| crystal | space group | case | functional | remark | energy relative to the Cc order [meV/atom] |
|---|---|---|---|---|---|
| ordered Hg0.5Zn0.5Se0.5Te0.5 | P1 | P1 ordering, 58% unlike pairs | DFT (PBEsol) | - | 9.248 |
| HgTe3Zn2 | Cm | chemically ordered, Cm | DFT-LDA | doubtful: it includes the strain energy of another functional's geometry | 7.743 |
| Mg3S2Se | Imm2 | - | r2SCANh | doubtful: it includes the strain energy of another functional's geometry | 0.250 |